pristine CoSi₂(111) terminated by a complete Si–Co–Si triple layer, surface Co atom (bonded to 7 Si, and to Si of the adsorbate; 0.4 Å below the adsorbate-free surface's top heavy atom) beside reacted SiHMe3 (split into C3H9Si (on Co) and H (on Co and Si)), coverage 0.91 per nm² by r²SCAN ΔSCF on r²SCAN+rVV10 geometries (remark: its lab check passed, but had no case like this; other products may be lower) -> Co 2p3/2 chemical shift referenced to the substrate's own Co 2p3/2 line -0.03 eV, initial-state component of the Co 2p3/2 binding energy shift with respect to the substrate line 0.11 eV, ΔBE_final(Co 2p3/2) vs. substrate peak -0.14 eV
clean Co(0001) surface, surface Co atom (bonded to 9 Co, and to 2 C of the adsorbate; 0.2 Å above the adsorbate-free surface's top heavy atom) beside reacted AlEt3 (split into C4H10Al (on Co) and C2H5 (on Co)), coverage 1.19 per nm² by RPBE ΔSCF on r²SCAN+rVV10 geometries (remark: its lab check passed, but had no case like this; other products may be lower; about the mean of a spin-split line) -> Co 2p3/2 chemical shift referenced to the substrate's own Co 2p3/2 line -0.12 eV
hydroxylated (-111) surface of monoclinic HfO₂ with 2.3 terminal and 2.3 bridging OH groups per nm², Co atom (bonded to 7 C, and to Hf of the surface) of intact adsorbed CoCp(CO)2, coverage 0.76 per nm² by r²SCAN ΔSCF on r²SCAN+rVV10 geometries (remark: not checked against measurements; a bond of the surface opens; less sure for a transition metal in a compound) -> core-level Co 2p3/2 binding-energy shift (relative to Co bonded to 7 C in gaseous CoCp(CO)2) -1.33 eV, initial-state part of the Co 2p3/2 shift (relative to Co bonded to 7 C in gaseous CoCp(CO)2) 0.15 eV, final-state (screening) part of the Co 2p3/2 shift (relative to Co bonded to 7 C in gaseous CoCp(CO)2) -1.48 eV
clean RuAl(110) surface, Co atom (in C10H8Co; bonded to 10 C, and to Ru of the surface) of reacted CoCp2 (split into C10H8Co (on Ru) and 2 × H (on Ru)), coverage 1.00 per nm² by PBEsol ΔSCF on r²SCAN+rVV10 geometries (remark: not checked against measurements; other products may be lower; less sure for a transition metal in a compound) -> core-level Co 2p3/2 binding-energy shift (relative to Co bonded to 7 C in gaseous CoCp(CO)2, after adding the adsorbate-free surface's work function) -2.34 eV